First-principles data

Crystal; Space group; Theory; Density of states within about 0.4 eV of the Fermi level [states/eV per atom]
HfTiInAl; P4mm; HSE06; 0.540